{"compound": "rhombohedral Mg2Al3Ge", "space_group": "R-3m, rhombohedral", "method": "r2SCAN", "plasma frequency [eV]": 7.66, "rms Fermi velocity [×10⁵ m/s]": 10.3, "resistivity times mean free path [×10⁻¹⁶ Ω m²]": 8.92, "lowest plasma frequency [eV]": 7.34, "highest plasma frequency [eV]": 8.26, "resistivity times mean free path along best axis [×10⁻¹⁶ Ω m²]": 7.74}
{"compound": "tetragonal NiRu4Al5", "space_group": "P4/mmm, tetragonal", "method": "r2SCAN", "plasma frequency [eV]": 5.91, "rms Fermi velocity [×10⁵ m/s]": 5.14, "resistivity times mean free path [×10⁻¹⁶ Ω m²]": 8.50, "lowest plasma frequency [eV]": 4.68, "highest plasma frequency [eV]": 6.43, "resistivity times mean free path along best axis [×10⁻¹⁶ Ω m²]": 6.91}
{"compound": "tetragonal Mg2TiAu3", "space_group": "P4/mmm, tetragonal", "method": "r2SCAN", "plasma frequency [eV]": 5.30, "rms Fermi velocity [×10⁵ m/s]": 6.45, "resistivity times mean free path [×10⁻¹⁶ Ω m²]": 12.2, "lowest plasma frequency [eV]": 3.65, "highest plasma frequency [eV]": 5.95, "resistivity times mean free path along best axis [×10⁻¹⁶ Ω m²]": 9.88}
{"compound": "monoclinic V4W2Al3C3", "space_group": "C2/c, monoclinic", "method": "r2SCAN", "plasma frequency [eV]": 3.91, "rms Fermi velocity [×10⁵ m/s]": 4.13, "resistivity times mean free path [×10⁻¹⁶ Ω m²]": 13.9, "lowest plasma frequency [eV]": 2.43, "highest plasma frequency [eV]": 4.48, "resistivity times mean free path along best axis [×10⁻¹⁶ Ω m²]": 10.9}
{"compound": "monoclinic Rh2SnTe", "space_group": "P2_1/c, monoclinic", "method": "r2SCAN", "plasma frequency [eV]": 2.84, "rms Fermi velocity [×10⁵ m/s]": 3.70, "resistivity times mean free path [×10⁻¹⁶ Ω m²]": 25.8, "lowest plasma frequency [eV]": 2.31, "highest plasma frequency [eV]": 3.37, "resistivity times mean free path along best axis [×10⁻¹⁶ Ω m²]": 19.8}
{"compound": "LaPd6Si6", "space_group": "Ibam", "method": "r2SCAN", "plasma frequency [eV]": 2.84, "rms Fermi velocity [×10⁵ m/s]": 4.36, "resistivity times mean free path [×10⁻¹⁶ Ω m²]": 28.8, "lowest plasma frequency [eV]": 2.33, "highest plasma frequency [eV]": 3.15, "resistivity times mean free path along best axis [×10⁻¹⁶ Ω m²]": 24.3}
{"compound": "Cu5P", "space_group": "C2/m", "method": "r2SCAN", "plasma frequency [eV]": 6.32, "rms Fermi velocity [×10⁵ m/s]": 7.55, "resistivity times mean free path [×10⁻¹⁶ Ω m²]": 9.79, "lowest plasma frequency [eV]": 5.45, "highest plasma frequency [eV]": 6.99, "resistivity times mean free path along best axis [×10⁻¹⁶ Ω m²]": 8.10}
{"compound": "hexagonal Sr6PdSb2", "space_group": "P-62m, hexagonal", "method": "r2SCAN+rVV10", "plasma frequency [eV]": 1.25, "rms Fermi velocity [×10⁵ m/s]": 2.38, "resistivity times mean free path [×10⁻¹⁶ Ω m²]": 90.4, "lowest plasma frequency [eV]": 0.44, "highest plasma frequency [eV]": 2.08, "resistivity times mean free path along best axis [×10⁻¹⁶ Ω m²]": 34.4}
{"compound": "tetragonal Sr2Pd4In3Bi", "space_group": "P-4m2, tetragonal", "method": "r2SCAN", "plasma frequency [eV]": 4.18, "rms Fermi velocity [×10⁵ m/s]": 6.40, "resistivity times mean free path [×10⁻¹⁶ Ω m²]": 19.1, "lowest plasma frequency [eV]": 2.59, "highest plasma frequency [eV]": 4.78, "resistivity times mean free path along best axis [×10⁻¹⁶ Ω m²]": 14.6}
{"compound": "orthorhombic YGa2Al", "space_group": "Cmcm, orthorhombic", "method": "r2SCAN", "plasma frequency [eV]": 3.51, "rms Fermi velocity [×10⁵ m/s]": 6.46, "resistivity times mean free path [×10⁻¹⁶ Ω m²]": 27.1, "lowest plasma frequency [eV]": 3.10, "highest plasma frequency [eV]": 3.91, "resistivity times mean free path along best axis [×10⁻¹⁶ Ω m²]": 20.9}
{"compound": "tetragonal Ti5Pt4Ga", "space_group": "P4/mmm, tetragonal", "method": "r2SCAN", "plasma frequency [eV]": 3.99, "rms Fermi velocity [×10⁵ m/s]": 4.15, "resistivity times mean free path [×10⁻¹⁶ Ω m²]": 13.6, "lowest plasma frequency [eV]": 3.01, "highest plasma frequency [eV]": 4.40, "resistivity times mean free path along best axis [×10⁻¹⁶ Ω m²]": 11.4}
{"compound": "orthorhombic Mn3GeN", "space_group": "Cmcm, orthorhombic", "method": "r2SCAN", "plasma frequency [eV]": 2.18, "rms Fermi velocity [×10⁵ m/s]": 2.66, "resistivity times mean free path [×10⁻¹⁶ Ω m²]": 30.5, "lowest plasma frequency [eV]": 2.03, "highest plasma frequency [eV]": 2.45, "resistivity times mean free path along best axis [×10⁻¹⁶ Ω m²]": 25.7}
{"compound": "hexagonal ordered ScAs0.5P0.5", "space_group": "P6_3/mmc, hexagonal", "method": "r2SCAN", "plasma frequency [eV]": 2.35, "rms Fermi velocity [×10⁵ m/s]": 5.84, "resistivity times mean free path [×10⁻¹⁶ Ω m²]": 53.6, "lowest plasma frequency [eV]": 2.08, "highest plasma frequency [eV]": 2.48, "resistivity times mean free path along best axis [×10⁻¹⁶ Ω m²]": 48.3}
{"compound": "monoclinic Sn3Sb2Se", "space_group": "P2_1/c, monoclinic", "method": "r2SCAN+rVV10", "plasma frequency [eV]": 4.33, "rms Fermi velocity [×10⁵ m/s]": 6.68, "resistivity times mean free path [×10⁻¹⁶ Ω m²]": 19.8, "lowest plasma frequency [eV]": 4.11, "highest plasma frequency [eV]": 4.71, "resistivity times mean free path along best axis [×10⁻¹⁶ Ω m²]": 18.3}
{"compound": "orthorhombic RbRhUS3", "space_group": "Cmcm, orthorhombic", "method": "r2SCAN", "plasma frequency [eV]": 1.49, "rms Fermi velocity [×10⁵ m/s]": 2.59, "resistivity times mean free path [×10⁻¹⁶ Ω m²]": 69.1, "lowest plasma frequency [eV]": 0.08, "highest plasma frequency [eV]": 2.54, "resistivity times mean free path along best axis [×10⁻¹⁶ Ω m²]": 23.8}
{"compound": "tetragonal FePd2Pt2", "space_group": "I4/mmm, tetragonal", "method": "r2SCAN", "plasma frequency [eV]": 6.07, "rms Fermi velocity [×10⁵ m/s]": 5.16, "resistivity times mean free path [×10⁻¹⁶ Ω m²]": 7.67, "lowest plasma frequency [eV]": 2.00, "highest plasma frequency [eV]": 7.30, "resistivity times mean free path along best axis [×10⁻¹⁶ Ω m²]": 5.33}
{"compound": "tetragonal Ti2WSn", "space_group": "P4/mmm, tetragonal", "method": "r2SCAN", "plasma frequency [eV]": 3.43, "rms Fermi velocity [×10⁵ m/s]": 3.58, "resistivity times mean free path [×10⁻¹⁶ Ω m²]": 16.4, "lowest plasma frequency [eV]": 3.29, "highest plasma frequency [eV]": 3.70, "resistivity times mean free path along best axis [×10⁻¹⁶ Ω m²]": 13.8}
{"compound": "Ti5NbMn4", "space_group": "P4/mmm", "method": "r2SCAN", "plasma frequency [eV]": 4.27, "rms Fermi velocity [×10⁵ m/s]": 3.45, "resistivity times mean free path [×10⁻¹⁶ Ω m²]": 9.77, "lowest plasma frequency [eV]": 1.55, "highest plasma frequency [eV]": 5.11, "resistivity times mean free path along best axis [×10⁻¹⁶ Ω m²]": 6.78}
{"compound": "orthorhombic Rh3CuZn2", "space_group": "Cmmm, orthorhombic", "method": "r2SCAN", "plasma frequency [eV]": 5.05, "rms Fermi velocity [×10⁵ m/s]": 3.50, "resistivity times mean free path [×10⁻¹⁶ Ω m²]": 8.42, "lowest plasma frequency [eV]": 4.76, "highest plasma frequency [eV]": 5.30, "resistivity times mean free path along best axis [×10⁻¹⁶ Ω m²]": 7.59}
{"compound": "EuAuIn2", "space_group": "Cmcm", "method": "r2SCAN", "plasma frequency [eV]": 3.54, "rms Fermi velocity [×10⁵ m/s]": 5.08, "resistivity times mean free path [×10⁻¹⁶ Ω m²]": 22.2, "lowest plasma frequency [eV]": 3.21, "highest plasma frequency [eV]": 4.08, "resistivity times mean free path along best axis [×10⁻¹⁶ Ω m²]": 16.6}
{"compound": "Ra3Nb2S7", "space_group": "I4/mmm", "method": "r2SCAN+rVV10", "plasma frequency [eV]": 2.94, "rms Fermi velocity [×10⁵ m/s]": 6.16, "resistivity times mean free path [×10⁻¹⁶ Ω m²]": 35.6, "lowest plasma frequency [eV]": 0.28, "highest plasma frequency [eV]": 3.59, "resistivity times mean free path along best axis [×10⁻¹⁶ Ω m²]": 23.8}
{"compound": "monoclinic ScSi2", "space_group": "C2/m, monoclinic", "method": "r2SCAN", "plasma frequency [eV]": 2.62, "rms Fermi velocity [×10⁵ m/s]": 4.22, "resistivity times mean free path [×10⁻¹⁶ Ω m²]": 33.3, "lowest plasma frequency [eV]": 2.41, "highest plasma frequency [eV]": 2.93, "resistivity times mean free path along best axis [×10⁻¹⁶ Ω m²]": 26.8}
{"compound": "tetragonal Hf5N4", "space_group": "I4/m, tetragonal", "method": "r2SCAN", "plasma frequency [eV]": 3.78, "rms Fermi velocity [×10⁵ m/s]": 3.94, "resistivity times mean free path [×10⁻¹⁶ Ω m²]": 15.9, "lowest plasma frequency [eV]": 2.86, "highest plasma frequency [eV]": 4.16, "resistivity times mean free path along best axis [×10⁻¹⁶ Ω m²]": 13.6}
{"compound": "tetragonal SrPd2SbAs", "space_group": "P4/nmm, tetragonal", "method": "r2SCAN", "plasma frequency [eV]": 4.18, "rms Fermi velocity [×10⁵ m/s]": 5.75, "resistivity times mean free path [×10⁻¹⁶ Ω m²]": 18.3, "lowest plasma frequency [eV]": 2.44, "highest plasma frequency [eV]": 4.82, "resistivity times mean free path along best axis [×10⁻¹⁶ Ω m²]": 13.8}
{"compound": "cubic Sr2Au6Ga", "space_group": "Fm-3m, cubic", "method": "r2SCAN", "plasma frequency [eV]": 5.92, "rms Fermi velocity [×10⁵ m/s]": 10.4, "resistivity times mean free path [×10⁻¹⁶ Ω m²]": 15.2}
{"compound": "tetragonal Sc2NbSi2", "space_group": "P4/mbm, tetragonal", "method": "r2SCAN", "plasma frequency [eV]": 2.19, "rms Fermi velocity [×10⁵ m/s]": 3.03, "resistivity times mean free path [×10⁻¹⁶ Ω m²]": 33.2, "lowest plasma frequency [eV]": 1.39, "highest plasma frequency [eV]": 2.49, "resistivity times mean free path along best axis [×10⁻¹⁶ Ω m²]": 26.3}
{"compound": "orthorhombic LaCo2Ni3", "space_group": "Pmma, orthorhombic", "method": "r2SCAN", "plasma frequency [eV]": 3.27, "rms Fermi velocity [×10⁵ m/s]": 3.10, "resistivity times mean free path [×10⁻¹⁶ Ω m²]": 17.6, "lowest plasma frequency [eV]": 3.04, "highest plasma frequency [eV]": 3.66, "resistivity times mean free path along best axis [×10⁻¹⁶ Ω m²]": 14.7}
{"compound": "monoclinic Zr2AuZn2", "space_group": "C2/m, monoclinic", "method": "r2SCAN", "plasma frequency [eV]": 3.11, "rms Fermi velocity [×10⁵ m/s]": 3.00, "resistivity times mean free path [×10⁻¹⁶ Ω m²]": 16.3, "lowest plasma frequency [eV]": 2.60, "highest plasma frequency [eV]": 3.61, "resistivity times mean free path along best axis [×10⁻¹⁶ Ω m²]": 12.5}
{"compound": "tetragonal NiAu3", "space_group": "P4/mmm, tetragonal", "method": "r2SCAN", "plasma frequency [eV]": 3.38, "rms Fermi velocity [×10⁵ m/s]": 5.90, "resistivity times mean free path [×10⁻¹⁶ Ω m²]": 29.1, "lowest plasma frequency [eV]": 3.03, "highest plasma frequency [eV]": 3.54, "resistivity times mean free path along best axis [×10⁻¹⁶ Ω m²]": 25.4}
{"compound": "tetragonal NbPt6Ag", "space_group": "P4/mmm, tetragonal", "method": "r2SCAN", "plasma frequency [eV]": 4.52, "rms Fermi velocity [×10⁵ m/s]": 3.97, "resistivity times mean free path [×10⁻¹⁶ Ω m²]": 10.7, "lowest plasma frequency [eV]": 3.79, "highest plasma frequency [eV]": 4.84, "resistivity times mean free path along best axis [×10⁻¹⁶ Ω m²]": 9.74}
{"compound": "ZrCu8In3", "space_group": "P3m1", "method": "r2SCAN", "plasma frequency [eV]": 3.44, "rms Fermi velocity [×10⁵ m/s]": 4.62, "resistivity times mean free path [×10⁻¹⁶ Ω m²]": 20.7, "lowest plasma frequency [eV]": 3.10, "highest plasma frequency [eV]": 4.02, "resistivity times mean free path along best axis [×10⁻¹⁶ Ω m²]": 16.8}
{"compound": "Ca2Ni3PdAs4", "space_group": "P-4m2", "method": "r2SCAN", "plasma frequency [eV]": 3.82, "rms Fermi velocity [×10⁵ m/s]": 4.28, "resistivity times mean free path [×10⁻¹⁶ Ω m²]": 16.1, "lowest plasma frequency [eV]": 3.33, "highest plasma frequency [eV]": 4.04, "resistivity times mean free path along best axis [×10⁻¹⁶ Ω m²]": 14.5}